Computed values

Crystal, System, Theory, Interatomic distance r(Ti-O) for the bond to the departing group [Å], Imaginary frequency magnitude [cm-1], Incipient Ti–F bond length [Å], Forming bond–leaving group bond angle [°]
first activated complex formed as HF splits the titanium–oxygen bond of Ti(OH)3-OTi(OH)3 (a cluster mimicking TiO2) in aqueous solution, "no further explicit waters, etchant at 1 mol/L, a path on which the metal first binds the new group; at this point: Ti-F forms and H transfer", B3LYP-D4/C-PCM, 1.863, 73, 2.461, 82